First-principles data

Ge on Si's site next to interstitial O in α-quartz SiO2 (space group P3221) (charge +1, spin 1/2, about C1 symmetry, nucleus: Ge with 4 O at 1.69 to 1.93 Å, part of the defect, 1.93 Å from the atom with the most spin) was studied in DD-PBE0 on HSE06 geometries, where its quadrupole coupling eQVzz/h of ⁷³Ge equals -98.1 MHz and its net spin on the atom (in its Voronoi cell) equals -0.003 electrons.